Calculated properties

Ta-Mo-Ir-Co compound TaMoIr2Co4 in Cmmm, #65, under uniaxial strain of +1.5% in the [001] direction, other dimensions fixed by PET-OMat-S (machine-learned potential) → energy relative to the unstrained cell 3.493 meV/atom, uniaxial stress, positive in tension 5.685 GPa
lithium thioantimonite in R-3, #148, ε_biax = -2% in the (0001) plane by MACE-MPA-0 (machine-learned potential) → energy relative to the unstrained cell 3.150 meV/atom, mean in-plane stress, positive in tension -1.261 GPa
Ag2BaMgO8V2 in P-3, #147, +0.8% axial strain in the [0001] direction by r²SCAN → energy relative to the unstrained cell 0.163 meV/atom, uniaxial stress, positive in tension 0.746 GPa
YScCu2O4 (yttrium scandium copper oxide) in P-3m1, #164, (0001) plane strained biaxially by -3.6%, remaining dimensions unchanged by GGA-PBEsol → energy relative to the unstrained cell 33.23 meV/atom, mean in-plane stress, positive in tension -11.12 GPa
Mn5CuGe2 (manganese copper germanide) in Amm2, #38, -1% axial strain in the [010] direction by MACE-MPA-0 (machine-learned potential) → energy relative to the unstrained cell 0.526 meV/atom, uniaxial stress, positive in tension -1.378 GPa
Pt-Cu compound Pt3Cu4 in R3m, #160, ε_biax = +3% in the (10-10) plane by EAM (force field) → energy relative to the unstrained cell 13.59 meV/atom, mean in-plane stress, positive in tension 5.209 GPa
Co-Nb compound CoNb6 in I4/mmm, #139, +1.5% axial strain in the [001] direction by PET-MAD-S 1.6 (machine-learned potential) → energy relative to the unstrained cell 1.706 meV/atom, uniaxial stress, positive in tension 2.241 GPa
BaSrZr2O6 (barium strontium zirconium oxide) in Imm2, #44, +2% axial strain in the [100] direction by GGA-PBEsol → energy relative to the unstrained cell 3.700 meV/atom, uniaxial stress, positive in tension 4.372 GPa
Ag2Te3 (silver telluride) in Fdd2, #43, +1.8% shear deformation between [001] and [100] by r²SCAN → energy relative to the unstrained cell 0.574 meV/atom, shear stress 0.326 GPa
GeSi5 in P2/c, #13, ε_biax = +3% in the (001) plane by Tersoff (force field) → energy relative to the unstrained cell 15.82 meV/atom, mean in-plane stress, positive in tension 4.029 GPa
dihafnium sulfide in P6_3/mmc, #194, +2.25% shear deformation between [0001] and [11-20] by GGA-PBEsol → energy relative to the unstrained cell 3.151 meV/atom, shear stress 2.364 GPa
Cs2NaZnF6 (cesium sodium zinc fluoride) in Fm-3m, #225, ε_biax = +1% in the (111) plane by HSE → energy relative to the unstrained cell 0.730 meV/atom, mean in-plane stress, positive in tension 0.676 GPa
ordered Al0.5Ga0.5Te in Cm, #8, ε_biax = +1.5% in the (001) plane by rVV10 → energy relative to the unstrained cell 3.213 meV/atom, mean in-plane stress, positive in tension 1.047 GPa
gallium phosphide in R-3m, #166, +1.5% shear deformation between [11-20] and [1-100] by GGA-PBEsol → energy relative to the unstrained cell 0.774 meV/atom, shear stress 0.813 GPa
LaAuZn2Si (lanthanum gold zinc silicide) in Imm2, #44, -1.2% axial strain in the [100] direction by PET-MAD-S 1.6 (machine-learned potential) → energy relative to the unstrained cell 0.785 meV/atom, uniaxial stress, positive in tension -1.105 GPa
BFe5Ge2 in I4/mcm, #140, ε_biax = +3% in the (100) plane by PET-OMat-S (machine-learned potential) → energy relative to the unstrained cell 13.10 meV/atom, mean in-plane stress, positive in tension 5.959 GPa
Ti2MoGe6 in C222, +0.5% biaxial strain in the (001) plane by SevenNet-l3i5 (machine-learned potential) → energy relative to the unstrained cell 0.590 meV/atom, mean in-plane stress, positive in tension 1.174 GPa
Hf-Au-Zn compound HfAu5Zn4 in P4/mmm, #123, ε_biax = -1% in the (001) plane by MACE-MPA-0 (machine-learned potential) → energy relative to the unstrained cell 0.691 meV/atom, mean in-plane stress, positive in tension -0.646 GPa
As2CdCoMgO8 in P1, #1, ε_biax = -0.8% in the (001) plane by MACE-MPA-0 (machine-learned potential) → energy relative to the unstrained cell 0.762 meV/atom, mean in-plane stress, positive in tension -1.121 GPa
Ca3GeO5 in P-43m, #215, ε_biax = -1.5% in the (001) plane by vdW-DF2 → energy relative to the unstrained cell 1.677 meV/atom, mean in-plane stress, positive in tension -1.272 GPa
Sr2Pt4AgSb3 (strontium platinum silver antimonide) in P-4m2, #115, -3% axial strain in the [001] direction by r²SCAN → energy relative to the unstrained cell 3.817 meV/atom, uniaxial stress, positive in tension -2.003 GPa
alpha-B in R-3m, +1.6% uniaxial strain along [11-20] by MACE-MPA-0 (machine-learned potential) → energy relative to the unstrained cell 1.385 meV/atom, uniaxial stress, positive in tension 3.767 GPa
Ru-Rh-Pt compound Ru5RhPt2 in P3m1, #156, +1.5% axial strain in the [11-20] direction by PET-OMAD-S (machine-learned potential) → energy relative to the unstrained cell 3.856 meV/atom, uniaxial stress, positive in tension 5.811 GPa
AsBi2Ru6SbTi4 in Cm, #8, ε_biax = -2% in the (001) plane by r²SCAN → energy relative to the unstrained cell 14.02 meV/atom, mean in-plane stress, positive in tension -6.539 GPa